| crystal | system | functional | remark | result |
|---|---|---|---|---|
| Cl/Rh(100) with 13.9 Cl atoms nm⁻² adsorbed on the originally clean surface | reaction 1/2 Cl2(g) → Cl(surface), cell area 1.15 nm² | r2SCAN+rVV10 | this method missed its lab check; a rebuilt layer, which a real surface needn't reach; its electronic state is in doubt; r2SCAN+rVV10's magnetism here may be an artefact | mean differential reaction energy over the range from zero to this coverage -1.68 eV; mean differential reaction energy over the coverage step from 10.5 per nm² to this coverage -0.62 eV |
| Si(100)-(2×1), with one H on each dimer atom | etch step (*Si)2(*SiH)Si• + C2F6(g) → (*Si)2(*SiH)SiF + CF3(CF2)(g) (the dangling bond taking F from C2F6), 1.18 nm² cell | rev-vdW-DF2//r2SCAN+rVV10 | r2SCAN+rVV10 missed its lab check on barriers; semilocal DFT tends to lower or remove radicals' barriers | reaction barrier measured from the adsorbed initial state 0.92 eV; E(TS) − E(separated reactants) 0.69 eV; reverse activation energy relative to the adsorbed products 1.33 eV; overall activation energy (maximum energy rise from any state to any later state, desorption included) 0.92 eV |